First-principles data

Calculations on the reaction Mo(N(CH3)2)2* → Mo(N(CH3)2)* + N(CH3)2* on Mo(321) with harmonic transition-state theory on r²SCAN+rVV10//rev-vdW-DF2 (remark: the same calculation in rev-vdW-DF2 missed its lab check on barriers) yield a log10 of the forward rate constant in s⁻¹ (200 °C) of 8.4, a log10 of the forward rate constant in s⁻¹ (300 °C) of 9.2, a log10 of the forward rate constant in s⁻¹ (400 °C) of 9.7 and a log10 of the backward rate constant in s⁻¹ (300 °C, per site at unit coverages) of 4.9. With harmonic transition-state theory on optB88-vdW//rev-vdW-DF2, we obtain for the reaction Ru(dmbd)(CO)3* → Ru(CO)3* + dmbd* on Ru(10-11) (dmbd: 2,3-dimethylbutadiene) (remark: the same calculation in rev-vdW-DF2 missed its lab check on barriers; it probably has a faster way to split; only an estimate, as no saddle converged) a log10 of the forward rate constant in s⁻¹ (200 °C) of 9.1, a log10 of the forward rate constant in s⁻¹ (300 °C) of 10.1, a log10 of the forward rate constant in s⁻¹ (400 °C) of 10.8 and a log10 of the reaction probability per collision from the gas (300 °C) of 0.0.